Calculated properties

## CrRu3 (space group Pm-3m, No. 221)
PBEsol results
near-Fermi-level density of states (DOS, window half-width ≈ 0.2 eV): 1.068 states/eV per atom
mean Fermi velocity ⟨vF⟩: 4.362 10⁵ m/s
G_VRH: 180.4 GPa
modulus of elasticity (Hill average): 456.6 GPa
second-order elastic constant C11: 482.0 GPa
second-order elastic constant C12: 246.2 GPa

## HfN3TaV (space group P3m1, No. 156)
PET-OMAD-S (machine-learned potential) results
atomic volume: 10.1 Å³/atom